Crystal; Space group; Functional; Heat of formation [eV atom⁻¹]
InScO3; C2/m; SevenNet-0 (machine-learned potential); -2.5
Cd4P6ICl; C2; revPBE; -0.3
SrNi2As2; I4/mmm; GGA-PBE; -0.7
CoNiGeSi; Pmm2; r²SCAN; -0.2